Computed values

[LDA] Ag3AsS4 (silver thioarsenate) (Pmn2_1, no. 31), Zn incorporated on the As sublattice, substituted fraction x = 1/4 (remark: doubtful: it includes the strain energy of another functional's geometry): substitutional energy = 0.26 eV
[r²SCAN+rVV10] γ-nickel orthosilicate, Te incorporated on the Ni sublattice, substituted fraction x = 1/8: net spin magnetization integrated over the cell = 14 μB, largest local spin magnetic moment μ_spin = 1.686 μB
[r²SCAN] La2TiIr4Ge3 (P-4m2, no. 115), neutral Ir self-interstitial, 30-atom supercell: electronic DOS in a window of about ±0.4 eV centered on the Fermi energy = 0.517 states/eV per atom
[r²SCAN] InGa3ScAlN6 (R3, no. 146), neutral N monovacancy (next to 3 Ga and 1 Sc), 24-atom supercell: average outward relaxation of the first-neighbor shell around the defect = -0.091 angstrom, largest atomic shift in the host crystal = 0.226 angstrom
[OFR2] Mg8Si3GeO16 (Pm, no. 6) (remark: doubtful: it includes the strain energy of another functional's geometry): mixing energy relative to Mg2SiO4 and Mg2GeO4 in the Pnma structure = 2.267 meV per atom
[r²SCAN+SOC] LuPtP (P-6m2, no. 187): electronic DOS in a window of about ±0.2 eV centered on the Fermi energy = 0.333 states/eV per atom, mean magnitude of the group velocity on the Fermi surface = 6.299 10⁵ m/s
[r²SCAN] NbMnPt14 (P4/mmm), neutral Pt vacancy (site 3 of 5), 32-atom cell (remark: doubtful): net spin magnetization integrated over the cell = 7.846 μB
[HISS] MgHfBi (I4/mmm, no. 139), Cd incorporated on the Mg sublattice, 25% Cd-doped: electronic DOS in a window of about ±0.4 eV centered on the Fermi energy = 0.336 states/eV per atom
[r²SCAN] HgZn3Se4(11-20) slab (P3m1, no. 156), slab thickness = 4.1 Å: E_vac − E_CBM = 3.53 eV
[r²SCAN+rVV10] TaMn2S6 (C2/m, no. 12), isolated sheet, thickness 1 layer: ΔH_f = -0.93 eV per atom
[r²SCAN] MgRh2Al(110) slab (P4/mmm, no. 123), slab thickness = 6.4 Å: surface formation energy = 2.03 J m-2
[HSE06] YScAsTe (Cm, no. 8): V/N = 24.7 Å³ per atom